An O atom (bonded to 1 In and 3 Zn; 3.66 Å from the defect) at an O vacancy holding one H (charge -1; as H on metal; the missing O was bonded to 1 In, 1 Ga and 1 Zn; nearest metals Zn at 1.5 Å, Ga at 1.9 Å, In at 2.2 Å, Zn at 2.7 Å and In at 3.1 Å) in amorphous InGaZnO4 with a low mass density of 5.24 g cm⁻³ was studied in LAK on r²SCAN geometries (remark: such values missed their lab check; a learned potential made the glass; metals trap two of the electrons, and in HSE06 such forms are almost never as stable as charge +1), where its quadrupole coupling C_Q of ¹⁷O equals 2.43 MHz.